With r2SCAN+D3(BJ)-ATM, we obtain for a (100)-oriented surface of Al2Pt5Mg (I4/mmm) (10.0 Å thick layer) a WF of 4.8 eV.
Calculations on substitutional Au on the Cu site in chalcopyrite CuBS2 (on 1 of 8 sublattice sites) with r2SCAN meta-GGA yield a ΔE_sub of 1.5 eV.
With GGA-PBEsol, we obtain for a neutral vacant Y site (next to 2 Pd and 2 Se) in Pd2Y7Se2 (Imm2) (33-atom simulation cell) a D(E) averaged from about 0.4 eV below to about 0.4 eV above EF of 0.922 states/eV per atom.
Calculations on a slab cut parallel to the (010) plane of ordered Hg0.75Zn0.25S (film thickness ~8 Å, plane indexed on the ordered lattice, Se replacing the outermost S atoms) with DFT-LDA yield an E_vac − E_CBM of 4.6 eV.
Calculations on the (11-20) surface of Li4BaBi2 (R-3m) (12.1 Å film) with HSE06 hybrid DFT yield an E_surf of 0.6 J/m^2.
Calculations on substitutional Te on the S site in stannite-type HgCu2GeS4 (on 1 of 16 sublattice sites) with r2SCAN meta-GGA yield a ΔE_sub of 0.9 eV.
Calculations on SnZn2Ag4SiO8 (P1) with SevenNet-0 (machine-learned potential) yield a polycrystalline shear modulus in the Voigt-Reuss-Hill approximation of 17.44 GPa, a Hill Young's modulus EH of 48.84 GPa, an ω_max(Γ) of the simulation cell of 845.4 cm-1, an enthalpy of mixing ΔH_mix from the Pc end members Ag2ZnSiO4 and Ag2ZnSnO4 of 6.409 meV/atom, a ν (Hill average) of 0.400 and a longitudinal acoustic velocity (polycrystalline average) of 4.185 km s⁻¹.
With r2SCAN meta-GGA, we obtain for a neutral Ir antisite on the Hf site in CoIrHfSc (F-43m) (32-atom simulation cell) an avg. 1NN radial relaxation around the defect (+ outward, − inward) of -0.004 Å and a greatest distance moved by any host atom of 0.104 Å.
Calculations on substitutional Sc on the Ti site in GaTiF5 (C2/c) (on 1 of 4 sublattice sites) with HSE06 hybrid DFT yield a calculated largest energy gap near the Fermi level of 2.831 eV, a calculated E_LUMO − E_HOMO of 1.952 eV and a total magnetization of the cell of 1 Bohr magnetons.
With PBEsol+D3(BJ), we obtain for a (100)-oriented surface of Cs2SbOF5 (I4mm) (6.3 Å thick layer) a valence band maximum below the vacuum level of 5.7 eV.
With r2SCAN meta-GGA, we obtain for a neutral vacant Co site in Al2CuCo (Fm-3m) (32 atoms per supercell, pure elements as reference) a formation energy E_f of 0.5 eV.
With HSE06 hybrid DFT, we obtain for ZnCaO2 (P3121) an enthalpy of formation of -2.2 eV per atom.
Calculations on the (100) surface of Cs2PdHgCl6 (I4/mmm) (3.7 Å film) with r2SCAN+SOC (remark: doubtful: it includes the strain energy of another functional's geometry) yield an E_surf of 0.2 J/m^2.
Calculations on substitutional Zn on the Ag site (5-fold site) in SnAg3Ba (I4mm) (on 1 of 15 sublattice sites) with r2SCAN meta-GGA yield a unit cell dimension a of 4.993 Å, a lattice parameter c of 10.40 Å, a doped-site bond distance d_avg, averaged over the 5 nearest neighbours of 2.633 Å and a ΔV_atom/V_atom of -0.715 %.
With r2SCAN meta-GGA, we obtain for the (110) surface of Mn2CoZn (P4mm) (8.0 Å film) (remark: doubtful) a WF of 4.8 eV.
With r2SCAN meta-GGA, we obtain for a (110)-oriented surface of W5V3 (P4/mmm) (10.9 Å thick layer) an E_surf of 3.3 J/m^2.
With MACE-MPA-0 (machine-learned potential), we obtain for ordered LaAs0.8Sb0.2 (C2/m) a polycrystalline shear modulus in the Voigt-Reuss-Hill approximation of 39.52 GPa, a Hill Young's modulus EH of 96.84 GPa, an ω_max(Γ) of the simulation cell of 155.8 cm-1, a ν (Hill average) of 0.225, a longitudinal acoustic velocity (polycrystalline average) of 4.308 km s⁻¹ and a speed of sound (shear waves, polycrystal) of 2.566 km s⁻¹.
Calculations on a (110)-oriented surface of Co2RuGeSi2 (P4mm) (6.1 Å thick layer) with HISS yield a magnetization M of 0.4 μ_B/atom.
With HSE06 hybrid DFT, we obtain for a neutral vacant N site (2-fold site) in HPN2 (P212121) (32-atom simulation cell) a calculated largest energy gap near the Fermi level of 1.958 eV, a calculated E_LUMO − E_HOMO of 1.601 eV, a total magnetization of the cell of 1 Bohr magnetons and a maximum local spin moment of 0.131 Bohr magnetons.
Calculations on the (110) surface of TiVMoCo (F-43m) (4.2 Å film) with DFT-LDA yield a calculated bandgap of 0.0 eV.
With r2SCAN meta-GGA, we obtain for the (010) surface of OsSbTe (P21/c) (9.8 Å film) an E_surf of 1.1 J/m^2.
Calculations on SnPb3Te3S (Cm) with r2SCAN meta-GGA (remark: doubtful) yield a directionally averaged hole effective mass (harmonic mean) of 0.182 m0.
With PBEsol+D3(BJ), we obtain for substitutional Si on the Ga site (site 3 of 8) in ordered GaSe0.625S0.375 (P3m1) (doped with 12.5% silicon) (remark: doubtful) a total magnetization of the cell of 0.038 Bohr magnetons and a maximum local spin moment of 0.004 Bohr magnetons.
Calculations on substitutional Mg on the Ti site (8-fold site) in NiTi5Sb3 (P63/mcm) (on 1 of 20 sublattice sites) with GGA-PBEsol yield a ΔE_sub of 1.3 eV.